Computed values

compound; theory; remark; result
WSe2 containing 10^17.1 Nb atoms/cm³, grown at 600 °C and anion richness 0.3 (0 = anion-poor, 1 = anion-rich); VASP (PBEsol with hybrid band edges); -; "log₁₀ of the hole density in cm⁻³ 16.77; acceptor level EA 0.139 eV; log10 dopant solubility [cm^-3] 20.31; chemical-potential supersaturation -1.13 eV"
B-doped diamond (C) with a dopant concentration of 10^19 cm⁻³, annealed at 600 °C after growth at 1700 °C and a hydrogen pressure of 10^−1 bar; VASP (PBEsol); hydrogen from H2 or its compound with the anion, whichever gives it the lower chemical potential; "log₁₀ of the hole density in cm⁻³ 17.73; chemical-potential supersaturation -1.09 eV"
SnSe containing 10^18.64 Na atoms/cm³, grown at 200 °C and anion richness 1 (0 = anion-poor, 1 = anion-rich); our DFT code (r2SCAN); -; "log₁₀ of the hole density in cm⁻³ 18.93; acceptor level EA 0.00104 eV; chemical-potential supersaturation -0.162 eV"
WS2 containing 10^17 Ta atoms/cm³, grown at 900 °C and anion richness 0 (0 = anion-poor, 1 = anion-rich); VASP (PBEsol with hybrid band edges); -; "log₁₀ of the hole density in cm⁻³ 16.19; chemical-potential supersaturation -1.51 eV"
GaP, doped with 10^15.6 cm⁻³ Be, grown at 750 °C with anion share 0; VASP (PBEsol with hybrid band edges); -; "log₁₀ of the hole density in cm⁻³ 15.60; acceptor level EA 0.0392 eV; chemical-potential supersaturation -1.17 eV"
SnS containing 10^18.46 Na atoms/cm³, grown at 340 °C and anion richness 1 (0 = anion-poor, 1 = anion-rich); our DFT code (r2SCAN); -; "log₁₀ of the hole density in cm⁻³ 19.60; chemical-potential supersaturation -0.326 eV"
nitrogen-doped GaSe (10^16.6 cm⁻³) codoped with oxygen (10^16 cm⁻³) and grown at T = 900 °C with anion share 1; our DFT code (r2SCAN); -; "log₁₀ of the hole density in cm⁻³ 15.75; log₁₀(compensating charge density/cm⁻³) 14; chemical-potential supersaturation 0.343 eV"
4H-SiC crystal grown in hydrogen (10^−1 bar, 1800 °C, anion share 1) with Al incorporated at 10^19.6 cm⁻³ and then heat-treated at 1200 °C; HSE06 defect energies in mass action; hydrogen from H2 or its compound with the anion, whichever gives it the lower chemical potential; "log₁₀ of the hole density in cm⁻³ 18.42; chemical-potential supersaturation -0.153 eV"
magnesium-doped GaAs with a dopant concentration of 10^17.35 cm⁻³, annealed at 550 °C after growth at 720 °C, an anion share of 0.9 and a hydrogen partial pressure of 10^−1 bar; VASP (PBEsol with hybrid band edges); -; "log₁₀ of the hole density in cm⁻³ 17.30; log₁₀(compensating charge density/cm⁻³) 15.97; chemical-potential supersaturation -0.493 eV"
crystal of silicon grown at 1100 °C with gallium impurities at a density of 10^19.2 cm⁻³; HSE (25% exact exchange in Si, 33% in Ge) defect energies in mass action; -; "log₁₀ of the hole density in cm⁻³ 19.20; log10 dopant solubility [cm^-3] 19.90; chemical-potential supersaturation -0.336 eV"
crystal of germanium grown at 1200 °C with gallium impurities at a density of 10^19 cm⁻³; our DFT code (r2SCAN); -; "log₁₀ of the hole density in cm⁻³ 19.01; acceptor level EA 0.00847 eV; chemical-potential supersaturation -1.30 eV"
zinc-doped GaAs with a dopant concentration of 10^19.5 cm⁻³, annealed at 400 °C after growth at 750 °C, an anion share of 0.6 and a hydrogen partial pressure of 10^−1 bar; HSE (33% exact exchange) defect energies with PBEsol corrections in mass action; -; log₁₀ of the hole density in cm⁻³ 19.50
silicon-doped AlSb (10^19.7 cm⁻³) codoped with tellurium (10^19.5 cm⁻³) and grown at T = 900 °C with anion share 0; VASP (PBEsol); -; "log₁₀ of the hole density in cm⁻³ 19.26; log10 dopant solubility [cm^-3] 20.02; chemical-potential supersaturation -0.180 eV"
GaAs grown at 1000 °C with anion share 0.7, incorporating 40% GaP and 10^17.9 magnesium atoms per cm³; VASP (PBEsol with hybrid band edges); -; "log₁₀ of the hole density in cm⁻³ 17.82; acceptor level EA 0.0279 eV; chemical-potential supersaturation -0.516 eV"
GaAs grown at 400 °C with anion share 0, incorporating 25% AlAs and 10^18.55 beryllium atoms per cm³; VASP (PBEsol with hybrid band edges); -; "log₁₀ of the hole density in cm⁻³ 18.00; chemical-potential supersaturation 0.328 eV"
GaAs grown at 750 °C with anion share 0, incorporating 5% GaP and 10^17 beryllium atoms per cm³; our DFT code (r2SCAN); -; "log₁₀ of the hole density in cm⁻³ 17.15; log₁₀(compensating charge density/cm⁻³) 12.3; log10 dopant solubility [cm^-3] 19.58; chemical-potential supersaturation -0.826 eV"